First-principles data

Zr2Mo2Si [#12]
functional: r²SCAN
heat of formation: -0.36 eV per atom

Ru7Si8 [#221]
functional: r²SCAN
heat of formation: -0.51 eV per atom

AcVGe3 [#194]
functional: PBEsol
heat of formation: -0.57 eV per atom

ZrNiAsH [#187]
functional: r²SCAN
heat of formation: -0.77 eV per atom

CrWF6 [P21/m]
functional: r2SCAN+U
heat of formation: -2.76 eV per atom

HfO(C2O4) [#15]
functional: r2SCAN+rVV10
heat of formation: -2.13 eV per atom

NbCoP [#62]
functional: r²SCAN
heat of formation: -0.88 eV per atom

Au3F8 [#14]
functional: r2SCAN+rVV10
heat of formation: -1.14 eV per atom